GaIn3As2Sb2 (P-4m2) | PBEsol+D3 | lowest zone-centre optic mode frequency (negative when imaginary): 40.29 1/cm
CrTa2C3 (P-3m1) | PET-OMat-S (machine-learned potential) | lowest zone-centre optic mode frequency (negative when imaginary): 87.66 1/cm